DFT results

BEEF-vdW gives CoMnSn [Cmcm, No. 63] an average DOS within approximately ±0.4 eV of the Fermi level of 0.800 states/eV per atom, a spin polarization near the Fermi level of -31.24 % and a maximum local spin moment of 3.390 Bohr magnetons.
PET-OMat-S (machine-learned potential) gives CoNiSn₂ [P2₁/m, No. 11] a lowest q = 0 optical phonon frequency ν_opt (minus sign if imaginary) of 71.11 1/cm.
GFN1-xTB (tight binding) gives AlRu₉ [P6̄m2, No. 187] (ε_biax = -1.5% in the (112̄0) plane, all other strains zero) an E(ε) − E(0) of 8.715 meV atom⁻¹ and an average of the two in-plane principal stresses (tension taken as positive) of -7.603 GPa.
HSE06+D3 predicts that Ga₃In₅SSe₇ [P3m1, No. 156] (under an applied pressure of 1 GPa) has a calculated minimum vertical band gap of 1.286 eV.
DFT (r2SCAN) gives Au₂CuTa₃Zn₆ [Cmmm, No. 65] a cell volume per atom of 15.2 Å3/atom.
DFT (PBEsol) gives In3Ga2As3Sb2 [I-4m2] an enthalpy of formation of -0.14 eV atom⁻¹.
PBEsol+SOC gives RhV₇ [Im3̄m, No. 229] an average DOS within approximately ±0.2 eV of the Fermi level of 1.249 states/eV per atom.
PBEsol0 predicts that As₄BGaIn₂ [I4̄2m, No. 121] has a calculated minimum vertical band gap of 1.405 eV.
SevenNet-0 (machine-learned potential) gives La₄N₄PdZn [Cmmm, No. 65] a lowest q = 0 optical phonon frequency ν_opt (minus sign if imaginary) of 46.32 1/cm.
DFT (r2SCAN) predicts that BC8 silicon (uniaxial strain ∥ [110]: -3%) has an E(ε) − E(0) of 9.384 meV atom⁻¹ and a stress along the uniaxial loading direction (positive for tension) of -5.558 GPa.
DFT (r2SCAN) predicts that PdPt₃Y₂Zn₂ [P3m1, No. 156] has an enthalpy of formation of -1.01 eV atom⁻¹.
DFT (r2SCAN) predicts that Cu₂S₃Se₃V₂ [Pm, No. 6] has an average DOS within approximately ±0.2 eV of the Fermi level of 0.532 states/eV per atom.
DFT (r2SCAN) gives AuCoLa₂Mg [P4/mmm, No. 123] an average DOS within approximately ±0.2 eV of the Fermi level of 0.575 states/eV per atom.
GFN1-xTB (tight binding) gives ZrPd7 [Fm-3m] (at 3 GPa) a cell volume per atom of 16.3 Å3/atom.
r2SCAN+D3(BJ) gives CdClI [P1̄, No. 2] a cell volume per atom of 30.5 Å3/atom.
DFT (r2SCAN) predicts that AlGaZn₈ [C2/m, No. 12] ((001) plane strained biaxially by -1%) has a cell volume per atom of 14.7 Å3/atom.